Computed values

| formula | case | method | remark | net areal density of Ru atoms added per cycle at 200 °C [atoms/nm²] | net areal density of Ru atoms added per cycle at 400 °C [atoms/nm²] |
|---|---|---|---|---|---|
| Ru(chd)(CO)3/HCOOH thermal ALD process for Ru on Ru(10-11) | doses: 10 Pa for 2 s then 100 Pa for 10 s, with 5 s purges, chd: 1,3-cyclohexadiene | a mean-field microkinetic model on RPBE//rev-vdW-DF2 (worse than guessing on published processes) | this model missed its lab check; the precursor already loosens a ligand as it lands; the model has no sink for the precursor's carbon, so any that stays limits growth; unlimited, CVD-like growth from an endless supply of gas, with solid C favoured | 2000 | 1100 |